HSE06 run on YbTa₂O₆ (P3̄1m) finished: calculated band gap = 1.30 eV
r2SCAN+U run on Rb₄Mn₃F₁₂ (Cmmm) finished: density = 4.07 g/cm³, energy above competing phases = -12 meV/atom
r2SCAN run on Na₂CuO₂ (Immm) finished: formation energy = -1.22 eV per atom
r2SCAN+rVV10 run on RbTi₃O₅N (C2/m) finished: net magnetic moment = 0.00 μB per atom
r2SCAN+D4 run on GeAs (Cm) finished: formation energy = 0.04 eV per atom
r2SCAN+rVV10 run on CaCrCl₄ (I4/mcm) finished: volume = 23.3 Å³ per atom
the RPA on formation and cohesion (on PBEsol's orbitals) run on YTiB₄ (P6/mmm) finished: cohesive energy by the RPA = 5.89 eV per atom
r2SCAN run on GaAlGe₂Te₂ (P3̄m1) finished: net magnetic moment = 0.00 μB per atom
r2SCAN run on BiSbAs₂ (R3m) finished: net magnetic moment = 0.00 μB per atom
r2SCAN+rVV10 run on PbBr2 (P-3m1) finished: density = 5.78 g/cm³, energy above competing phases = 42 meV/atom, cohesive energy = 3.04 eV/atom [measured: PbBr2 (Pnma): density 6.66 g/cm³, cohesive energy 2.4 eV per atom]
r2SCAN+U run on LiCoPO₄ (Pc), element: Li finished: energy above rivals once emptied of Li = 59 meV per atom
r2SCAN run on GdGa₃ (Pm3̄m) finished: density = 7.83 g/cm³, cohesive energy = 3.65 eV/atom, states at Fermi level = 0.418 per eV per atom
r2SCAN run on LiB (Fd3̄m) finished: formation energy = 0.18 eV per atom
r2SCAN+U run on KCrOF₄ (I4) finished: density = 2.21 g/cm³, energy above competing phases = 113 meV/atom
r2SCAN run on Pb₃NbS₆ (P3̄1c) finished: net magnetic moment = 0.00 μB per atom
PBEsol+DMFT at 600 K with a fixed double counting run on gamma2-Mn₅Al₈, double counting: fixed, kelvin: 600 finished: magnetic ions' share of the states at the poorer edge of the gap by DMFT, taken as 0 if there is no gap or a wide band sets it = 0.0 %, mean lasting moment of the Mn atoms by DMFT = 1.9 μB